Computed values

When GeNi3PdSi3 (R3) is calculated with r2SCAN+rVV10, the density of states within about 0.4 eV of the Fermi level is 0.366 states/eV per atom.
We ran HISS+SOC on LuNbO4 (lutetium orthoniobate) (C2/m) and found that its calculated band gap is 5.7 eV.
When AgPdSr2 (P4/mmm) is calculated with PET-OMAD-S (machine-learned potential) (remark: without LO-TO splitting), the highest zone-center phonon frequency is 151 cm⁻¹.
When the AlCoCu3(110) surface (I4mm) (7.5 Å thick) is calculated with HISS, the calculated band gap is 0.0 eV.
We ran r2SCAN+D3(BJ) on the Cu6Pt(10-11) surface (R-3m) (10.4 Å thick) and found that its density of states within about 0.2 eV of the Fermi level is 0.324 states/eV per atom.
We ran DFT (PBEsol) on the Au2Si2Tb(100) surface (I4/mmm) (6.4 Å thick) and found that its surface energy is 1.3 J/m².
When In3NiRh2Y3 (P31m) is calculated with hybrid DFT (HSE06), the density of states within about 0.4 eV of the Fermi level is 0.514 states/eV per atom.
When neutral antisite Mo on the Ta sublattice (next to 8 W) in Mo2Ta3W3 (P-1) (32-atom supercell) is calculated with DFT (r2SCAN), the density of states within about 0.4 eV of the Fermi level is 0.473 states/eV per atom.
When a (001) surface slab of AsMnSe (ca. 8 Å thick, in the ordered crystal's own setting, outermost As sites occupied by Sb) is calculated with DFT (PBEsol), the density of states within about 0.2 eV of the Fermi level is 0.465 states/eV per atom, the spin polarisation near the Fermi level is 8.04 % and the largest spin moment on one atom is 2.973 μB.
We ran SG4 on Ag2Cd5MgY8 (I4/mmm) and found that its density of states within about 0.4 eV of the Fermi level is 0.926 states/eV per atom.
When As3Ga4P (P-4m2) is calculated with DFT (r2SCAN), the lattice constant a is 3.971 Å and the lattice constant c is 11.21 Å.
When Co5NiPt6 (Immm) is calculated with MACE-MPA-0 (machine-learned potential) (remark: without LO-TO splitting), the highest zone-center phonon frequency is 223 cm⁻¹.
We ran PET-OMat-S (machine-learned potential) on the (001) surface of LaCoBC (P4/nmm) (7.7 Å film) and found that its surface energy is 0.7 J/m².
When the Ag2AlPd2(110) surface (I4/mmm) (6.1 Å thick) is calculated with MS0 (remark: doubtful), the density of states within about 0.2 eV of the Fermi level is 0.280 states/eV per atom.
We ran DFT (r2SCAN) on a neutral Zr monovacancy in NScZnZr2 (P4/mmm) (30-atom supercell) and found that its mean outward shift of the defect site's first shell of neighbours is 0.013 Å and its largest shift of a host atom is 0.258 Å.
When a Sc-for-Ti substitution (next to 4 Pd and 4 Ti) in PdTi2Zn (F-43m) (1/16 substitution) is calculated with PET-OMat-S (machine-learned potential), the substitution energy is -0.1 eV.
We ran DFT-LDA on Na substituting for Sr (site 2 of 2) in Sr4RuGaO8 (Cmmm) (12.5% Na) (remark: not the ground state) and found that its net spin moment of the cell is 5 μB and its largest spin moment on one atom is 1.138 μB.
We ran r2SCAN+SOC on the Pt5Ti(100) surface (Cmmm) (7.7 Å thick) and found that its work function is 5.1 eV.
We ran SevenNet-0 (machine-learned potential) on the NbO4Zr(110) surface (I41md) (9.6 Å thick) and found that its surface energy is 0.9 J/m².
When the GeTa(001) surface (P213) (5.1 Å thick) is calculated with DFT (r2SCAN), the density of states within about 0.2 eV of the Fermi level is 0.551 states/eV per atom.
We ran DFT (r2SCAN) on CuKTe (P-6m2) and found that its lattice constant a is 4.430 Å and its lattice constant c is 5.088 Å.
When Zr2NbPd (P4/mmm) is calculated with DFT (PBEsol), the density of states within about 0.4 eV of the Fermi level is 0.903 states/eV per atom.
When a Ni-for-Rh substitution in InMg2NbRh4 (P4/mmm) (1/16 substitution) is calculated with DFT (r2SCAN), the lattice constant a is 4.377 Å, the lattice constant c is 6.404 Å, the mean distance from the doped site to its 14 nearest neighbours is 2.877 Å and the change in volume per atom is -0.384 %.
When the (110) surface of Rh5AgIn4 (P4/mmm) (9.0 Å film) is calculated with hybrid DFT (HSE06), the work function is 4.5 eV.